Calculated properties

* ordered ThTe0.5S0.5 (#194), compare: mixture: RPBE against the same mixture relaxed again RPBE formation energy with respect to the mixture of competing phases 16 meV/atom
* Na5LiB6O12 (C2), compare: mixture: RPBE against the same mixture relaxed again RPBE formation energy with respect to the mixture of competing phases 146 meV/atom
* iron diboride (#59), compare: mixture: RPBE against the same mixture relaxed again RPBE formation energy with respect to the mixture of competing phases -8 meV/atom
* Fe2Be17 (#166), compare: mixture: RPBE against the same mixture relaxed again RPBE formation energy with respect to the mixture of competing phases -12 meV/atom
* LuReN3 (#62), compare: mixture: RPBE against the same mixture relaxed again RPBE formation energy with respect to the mixture of competing phases 153 meV/atom
* Co8Pd (#139), compare: mixture: RPBE against the same mixture relaxed again RPBE formation energy with respect to the mixture of competing phases 37 meV/atom